antifluorite dilithium selenide, pressurized to 6 GPa / HSEsol / computed band gap: 3.60 eV
rhombohedral LiScS$_{2}$ (R-3m), pressurized to 8 GPa / DFT (PBEsol) / computed band gap: 0.98 eV
trigonal ordered In$_{0.5}$Al$_{0.5}$P (P3m1), +1.6% (0001) biaxial strain, out-of-plane dimension fixed / GW (G₀W₀@PBE) / computed band gap: 2.19 eV [experiment: In0.5Al0.5P (alloy, F-43m): smallest direct gap = 2.61 eV (film, 6e+17 carriers per cm³, p-type cladding layer in laser structure, photoreflectance)]
trigonal AgCuGe$_{2}$ (P-3m1), at the lattice parameters of AgCuSn$_{2}$ / DFT (PBEsol) / computed band gap: 0.00 eV
AuInO2 (P63/mmc) / DFT (PBE) / computed band gap: 0.00 eV
T2-MgAl$_{2}$C$_{2}$, ε = +2% along [11-20], all other strain components zero / DFT (PBE) / computed band gap: 1.62 eV
B2 ScCd / r2SCAN meta-GGA / computed band gap: 0.00 eV
rock-salt NbC (Fm-3m), at 6 GPa / DFT (PBEsol) / computed band gap: 0.00 eV [experiment: NbC (NaCl type, Fm-3m) at ambient pressure: band gap = 0 eV (a metal, no gap)]
fcc metallic silver, pressurized to 5 GPa / DFT (PBE) / computed band gap: 0.00 eV [experiment: Ag (Fm-3m) at ambient pressure: band gap = 0 eV (a metal, no gap)]
trigonal ordered Ga$_{0.5}$Al$_{0.5}$As (P3m1) / GW (G₀W₀@PBE) / computed band gap: 1.49 eV
wurtzite aluminum monophosphide (P6$_{3}$mc) / HSE06 hybrid DFT / computed band gap: 2.68 eV [experiment: AlP (zincblende, F-43m): band gap = 2.45 eV (298 K, indirect)]
macedonite (lead(II) titanate), +0.8% biaxial strain parallel to (001) / GW (G₀W₀@PBE) / computed band gap: 3.49 eV
trigonal carborundum (P3m1), +1.5% (0001) biaxial strain, out-of-plane dimension fixed / GW (G₀W₀@PBE) / computed band gap: 1.45 eV [experiment: unstrained SiC (6H): band gap = 3.03 eV (indirect; same value listed for 0 K and room temperature)]
rhombohedral ordered In$_{0.5}$Al$_{0.5}$N (R3m), +0.5% biaxial strain parallel to (0001) / r2SCAN+rVV10 / computed band gap: 1.24 eV [experiment: In0.5Al0.5N (alloy, wurtzite, P63mc): optical gap = 2.56 eV (film, sputtered on sapphire, degenerate n-type 10^20-10^21 cm-3, Burstein-Moss shifted)]
antifluorite Na2S (Fm-3m), -3% biaxial strain in the (110) plane / GLLB-SC / computed band gap: 5.71 eV
chalcopyrite lithium aluminum ditelluride / DFT (PBEsol) / computed band gap: 2.24 eV